Simulation summary

WSSe, sheet, +0.8% biaxial strain in its plane by r2SCAN (remark: doubtful) -> EA 4.32 eV
CsF (cesium fluoride), atomically thin sheet by r2SCAN -> EA 0.31 eV
hafnium tin selenide (HfSn₂Se₆), atomically thin sheet by revPBE -> EA 5.24 eV
Sb2S3, sheet by r2SCAN -> EA 4.06 eV